First-principles data

bare amorphous Al2O3, C atom (in C2H6Al; bonded to 3 H and Al) of reacted AlMe3 (split into C2H6Al (on Al and O) and CH3 (on Al)), coverage 0.90 per nm²; r2SCAN on r2SCAN+rVV10 geometries (remark: one small patch, and a learned potential made the glass; other products may be lower); ground-state QTAIM charge of C: -0.72 e; q_Bader(C) with the core hole (hole charge included): -1.39 e; increase in the adsorbate's Bader electron population with the core hole (an overestimate of the charge transfer): 0.12
dried amorphous SiO2 substrate with exposed, strained silicon sites and 1.4 × 10¹⁴ free OH groups per cm², C atom (bonded to 3 H and C; one of 2 alike) of intact adsorbed AlMe2(OiPr), θ = 0.69 nm⁻²; r2SCAN on r2SCAN+rVV10 geometries (remark: one small patch, and a learned potential made the glass; the surface is metastable, as it has a lower form; at best metastable, as a reacted form is lower); ground-state QTAIM charge of C: 0.00 e; q_Bader(C) with the core hole (hole charge included): -1.14 e; increase in the adsorbate's Bader electron population with the core hole (an overestimate of the charge transfer): 0.08; initial-state ΔBE(C 1s) range across like atoms (max − min): 0.05 eV
O-terminated TiN(111) (1 ML of O on the sites of the next N layer, with H on one third of the O atoms), C atom (bonded to 3 C) of intact adsorbed benzaldehyde, θ = 1.08 nm⁻²; r2SCAN on r2SCAN+rVV10 geometries (remark: an idealized termination; a bond of the surface opens); ground-state QTAIM charge of C: 0.02 e; q_Bader(C) with the core hole (hole charge included): -1.24 e; increase in the adsorbate's Bader electron population with the core hole (an overestimate of the charge transfer): 0.66
hydroxylated monoclinic HfO2(-111), with 2.3 terminal OH and 2.3 bridging OH per nm², C atom (bonded to 3 H and O; one of 3 alike) of intact adsorbed SiPh(OMe)3, coverage 0.76 per nm²; r2SCAN on r2SCAN+rVV10 geometries; ground-state QTAIM charge of C: 0.39 e; q_Bader(C) with the core hole (hole charge included): -0.62 e; increase in the adsorbate's Bader electron population with the core hole (an overestimate of the charge transfer): 0.14; initial-state ΔBE(C 1s) range across like atoms (max − min): 0.57 eV